Computed values

* tetragonal Zr₂Hf₃CN₄ (space group I4/mmm), Bi_Zr, 1-in-10 replacement: optPBE-vdW (remark: doubtful) electronic DOS in a window of about ±0.4 eV centered on the Fermi energy 0.269 states/eV per atom
* monoclinic GaNa₄I₅ (space group C2/m): r2SCAN meta-GGA calculated minimum direct band gap 3.616 eV
* rhombohedral Ni₄Co (space group R-3m), v_Ni⁰ (next to 3 Co and 9 Ni), 35-atom host supercell, Co-rich regime: MACE-MPA-0 (machine-learned potential) ΔEf 1.65 eV
* orthorhombic CdBeSe₂(100) slab (space group Pna2₁), 6.7 Å thin film: TASK electron affinity 2.81 eV